How well do first-principles methods describe FeTi2O4 (Fd-3m)?

Lattice constant a
- calculated, PBEsol: 8.403 Å
- lab: 8.47 Å (spinel)